{"formula": "Ca2CrO6Os", "sg": "P21/m, no. 11", "xc": "r2SCAN+U", "largest atomic moment [μB]": 2.30, "magnetisation [T]": 0.00, "lead of parallel spins over the best other order [meV per magnetic atom]": -141}
{"formula": "Al4S8TcZn", "sg": "Cm, no. 8", "xc": "r2SCAN+rVV10", "formation energy [eV/atom]": -1.10}
{"formula": "FeNiB2", "sg": "I41md", "xc": "r2SCAN", "shear modulus [GPa]": 143, "Young's modulus [GPa]": 359}
{"formula": "BiCaClO2", "sg": "Pnma, no. 62", "case": "no spin", "xc": "r2SCAN+rVV10", "density [g/cm³]": 5.30, "cohesive energy [eV/atom]": 4.60}
{"formula": "BaFe4O5", "sg": "Immm, no. 71", "xc": "r2SCAN+U", "formation energy [eV/atom]": -1.69}
{"formula": "Ca2MnSF4", "sg": "P63/mmc", "xc": "r2SCAN+U", "formation energy [eV/atom]": -3.39}
{"formula": "Li2BaRh2", "sg": "I4/mmm", "xc": "r2SCAN", "volume [Å³/atom]": 20.3}
{"formula": "Tl2PtS2", "sg": "Pbam", "xc": "r2SCAN+rVV10", "bulk modulus [GPa]": 51}
{"formula": "CsF6Pb2Tl", "sg": "R3, no. 146", "xc": "HSE06", "calculated least direct gap [eV]": 5.44}
{"formula": "Mo2O6TiV", "sg": "R3, no. 146", "xc": "r2SCAN+U+rVV10", "largest atomic moment [μB]": 2.01, "magnetisation [T]": 0.31, "lead of parallel spins over the best other order [meV per magnetic atom]": -213.7}
{"formula": "FLuS", "sg": "P4/nmm, no. 129", "xc": "r2SCANh", "calculated band gap [eV]": 2.40}
{"formula": "TlZnBr4", "sg": "P-3", "xc": "r2SCAN+rVV10", "net magnetic moment [μB/atom]": 0.00}
{"formula": "LiMnO4Ti", "sg": "C2/m, no. 12", "xc": "r2SCAN+U", "density [g/cm³]": 3.84, "energy above competing phases [meV/atom]": 60}
{"formula": "Fe5Ti2", "sg": "P6/mmm, no. 191", "xc": "PBE", "density [g/cm³]": 6.99, "energy above competing phases [meV/atom]": 108, "cohesive energy [eV/atom]": 5.17, "states at Fermi level [per eV per atom]": 0.71}
{"formula": "TmIn3", "sg": "Pm-3m", "xc": "PBE", "density [g/cm³]": 8.63, "energy above competing phases [meV/atom]": -59, "states at Fermi level [per eV per atom]": 0.58}
{"formula": "Cs2H6MgNi", "sg": "I4/mmm, no. 139", "xc": "r2SCAN+rVV10", "density [g/cm³]": 4.23, "energy above competing phases [meV/atom]": 203, "cohesive energy [eV/atom]": 2.34}